Computed values

r²SCAN run on BeNb4NiSi2Ta4 (space group P4) finished: theoretical energy gap = 0.00 eV